P4/nmm SrTiN2(001) on Fd-3m Si(100) by r2SCAN+rVV10 → minimum interfacial distance 1.75 Å, potential step due to the interface dipole -3.55 eV
TiPtGe (100)/zinc rhodium oxide (100) stack by r2SCAN+rVV10 → separation work 4.14 J/m^2, minimum interfacial distance 1.81 Å, potential step due to the interface dipole -0.84 eV
dicalcium nitride/single-layer indium monoselenide by r2SCAN+rVV10 (remark: the sheet didn't stay whole) → work of separation without relaxation 2.524 J/m^2, interlayer distance 2.406 Å, work function Φ of the contact 3.593 eV, change in E_vac after adding the 2D layer 0.954 eV
tungsten disulfide (0001)/SrMg2N2 (0001) stack by r2SCAN+rVV10 → separation work 0.52 J/m^2, minimum interfacial distance 2.84 Å, potential step due to the interface dipole 0.86 eV
trigonal silicon nitride (10-10)/hexagonal cobalt (10-11) stack, which rearranged by r2SCAN+rVV10 (remark: this method missed its lab check) → total (electronic + ionic) out-of-plane dielectric constant of the film 7.84
HfN on β-Ga2O3(001) by r²SCAN → interfacial energy -1.59 J/m^2
a-Sc0.8Al0.2O1.29N0.14/gallium nitride by r2SCAN with hybrid band edges (remark: a learned potential made the glass; this method failed a lab check: barrier for electrons) → electron barrier from GaN into Sc0.8Al0.2O1.29N0.14 1.681 eV
gold (111) on a titanium monoboride (101) substrate by r2SCAN+rVV10 (remark: this method failed its lab check) → ideal work of separation (W_sep) 2.77 J/m^2, contact angle (CA) 0 degrees
hafnium carbide/InAlAs2 (001) Schottky junction by r2SCAN with HSE06 band edges (remark: this method failed a lab check: a barrier's change between two contacts on one III–V crystal; this method failed a lab check: a barrier's change between two nitrides or other such compounds on Si or Ge) → φBn 0.39 eV, φBp 0.97 eV
iridium (110)/single-layer tin monosulfide by r2SCAN+rVV10 with HSE06 band edges (remark: the sheet didn't stay whole; this method failed a lab check: a barrier's change between two contacts, against spectra) → φBn 0.551 eV, φBp 1.587 eV
palladium diselenide (001) on zirconium triselenide (101) by r2SCAN+rVV10 with HSE06 band edges → hole barrier from PdSe2 into ZrSe3 0.50 eV
crystalline Mo3NbC4/a-ZrO2, with 4.5 O/nm² at the interface by r²SCAN (remark: a learned potential made the glass; this method failed its lab check) → effective work function of the metal on the dielectric 4.178 eV